Simulation summary

According to r²SCAN+rVV10, the etch step (*N)(*O)2SiF + H2O(g) → (*O)2SiF(OH) + *NH (H2O breaking the Si-N back bond) on NH2/OH/NH-terminated a-Si2N2O (1.7, 3.4 and 3.4 groups/nm², respectively) (reacting Si (pre-reaction bonds Si–F 1.59, Si–O 1.62/1.62, Si–N 1.70 Å), 1.70 Å bond broken, 1.18 nm² slab cell) (remark: its edge-sharing tetrahedra may be unusually reactive; one patch of a glass that a learned potential made; one site of one small amorphous model; the path runs on past a lower adduct; the surface is metastable, as it has a lower form) has a ZPE(product) − ZPE(separated reactants) of 0.09 eV.
According to transition-state theory with Eckart tunneling on ωB97M-V//ωB97X-D3(BJ), the gas-phase protolysis TaH3Cp2 + CH3CH2OH → TaH3(CH3CH2O)Cp + CpH (remark: this method missed its lab check on rates; part of the path wasn't followed, so the barrier may be higher) has a log10 of the per-collision reaction probability at 100 °C in the high-pressure limit of -23.7, a log10 of the per-collision reaction probability at 200 °C in the high-pressure limit of -19.9, a log10 of the per-collision reaction probability at 300 °C in the high-pressure limit of -17.3 and a log10 of the per-collision reaction probability at 400 °C in the high-pressure limit of -15.5.
According to rev-vdW-DF2, an ordered monolayer of the alcohol C10H5F17O (R-OH → RO* + ½ H2, R = 1H,1H,2H,2H-perfluorodecyl) on bare Cu(111) (2.6 molecules per nm², 1 per cell) (remark: not checked against measurements) has an energy of reaction per attached molecule starting from the unfunctionalised substrate and the gas (negative if downhill) of -0.78 eV, a reaction energy per unit area relative to the uncoated surface and gas-phase molecules (negative = favorable) of -2.0 eV/nm² and a work function of the bare surface of 5.08 eV.
At the r²SCAN+rVV10 level, the etch step (*Ge)2GeF2 + H2O(g) → (*Ge)GeF2(OH) + *GeH (H2O breaking the Ge-Ge back bond; once the site has reacted with 1 F2) on F-terminated Ge(100)-(2×1) (one F per dimer atom) (simulation cell of 1.28 nm²) (remark: not checked against measurements) shows a ΔE_ads prior to reaction (< 0 when bound) of -0.79 eV, an energy change on forming the product from the separated reactants of 0.07 eV and a ΔE_rxn (separated reactants → product, best site found) of -0.02 eV.
At the HSE06 level, an Ag_Zn center in zincblende ZnS (F-43m) (overall spin moment 1 μB when the defect charge is 0, 0 μB when it is -1) (remark: such energies were too low in their lab check) shows a photon energy of vertical emission on electron capture at charge 0, if radiative of 2.53 eV, a vertical absorption energy for exciting an electron from the defect at charge -1 to the conduction band of 3.00 eV, a classical (Franck-Condon) emission energy for radiative hole capture at charge -1 of 0.37 eV and a vertical optical transition energy for hole ionization at q = 0 of 0.85 eV.
According to r²SCAN+rVV10, a shorted capacitor of polar (Pca21) ZrO2 (001) between W(110) electrodes (8 cation planes thick, bcc W strained to fit the film, abrupt single-domain model, polarization counted from cubic fluorite, polarized from bottom to top, with one O moved from the film's outermost layer into the electrode at the top interface, one per 80 Å², neutral cell) (remark: not checked against measurements) has a number of electrons donated by the defect to the bottom electrode's own atoms (Bader analysis) of 0.00, a number of electrons donated by the defect to the top electrode's own atoms (Bader analysis) of -0.45, an AIM charge of the moved O of -1.17 e and a depth of the moved O inside the electrode, from its first metal plane of 1.18 Å.
According to HSE06, a nearest-neighbor Cl_O–Ta_Zr pair in m-ZrO2 (charge -1, spin 1/2, on the O site with 3 Zr at a mean 2.09 Å, about C1 symmetry, nucleus: Zr with 6 O at 2.03 to 2.26 Å and 1 Cl at 2.60 Å, 3.64 Å from the atom with the most spin) (remark: hardly checked against measurements for such a metal; this charge is never the stable one; the isotropic part is numerically unsure by about 3 MHz; the isotropic part lacks core polarization) has a ⁹¹Zr Fermi contact term A_iso of -13.9 MHz.
According to r²SCAN ΔSCF, a nearest-neighbor Zr_La–H_i pair in hexagonal La2O3 (P-3m1) (charge -2, atom: O with 5 La at 2.47 to 2.80 Å, 3.4 Å from the defect) (remark: such values missed their lab check) has an O 1s binding energy shift with respect to the corresponding site in the pristine bulk of -0.39 eV, an O 1s BE shift referenced to the mean over O sites in the pristine host of -0.65 eV, an initial-state contribution to the O 1s core-level shift relative to the same site in the perfect crystal of -0.37 eV and a screening contribution to the O 1s binding-energy shift with respect to the corresponding site in the pristine crystal of -0.02 eV.